Simulation summary

We ran HSE06 on neutral He at an interstitial site in La3RhIn3Sn2 in P31m, trigonal (supercell of 27 atoms) and found that its mean density of states in a window of roughly ±0.4 eV centred on E_F is 0.332 states/eV per atom.

We ran PBEsol on an Al atom occupying a Ga lattice site (4-fold site) in SrFeGa4 in Pmma, orthorhombic (1-in-16 replacement) and found that its mean density of states in a window of roughly ±0.4 eV centred on E_F is 0.635 states/eV per atom, its spin polarization near the Fermi level is -19.90 % and its maximum site-projected spin moment is 0.552 μ_B.

We ran HSE06 on a Ni atom occupying a Co lattice site in MgZrIrCo in F-43m, cubic (1-in-8 replacement) and found that its mean density of states in a window of roughly ±0.4 eV centred on E_F is 0.350 states/eV per atom, its spin polarization near the Fermi level is -2.95 % and its maximum site-projected spin moment is 1.572 μ_B.

When Y2Ni4AuAs3 in P-4m2 is calculated with LDA, the mean density of states in a window of roughly ±0.4 eV centred on E_F is 0.613 states/eV per atom.